With r²SCAN+rVV10, we obtain for the (11-20) surface of SrPd3Cu2 [P6/mmm] a vacuum work function of 4.0 eV.
With r2SCAN, we obtain for a (1 1 2) slab of Fe5Ir [Cmmm] a vacuum work function of 4.0 eV.
With r2SCAN, we obtain for a (0 0 1) slab of Ti2Cu3 [P4/nmm] a vacuum work function of 4.7 eV.
With r2SCAN, we obtain for a (0 0 1) slab of Ni2Pt3 [I4/mmm] a vacuum work function of 5.5 eV.